Calculated properties

The band of the Si-O stretch of OH bonded to Hf and Si (one mode per cell) at the reacting site before the step O-Hf(OMe)3* → O-HfH(OMe)2* + H2C=O (earlier: Hf(OMe)4 monomer binds at O-H and loses OMe as MeOH) on hydroxylated α-cristobalite SiO2(101) (single silanols, 4.9 OH/nm²) (cell covering 1.6 square nanometres) was studied in rev-vdW-DF2 (remark: not checked against measurements), where its infrared intensity (per cell, field normal to the surface) equals 57 km/mol.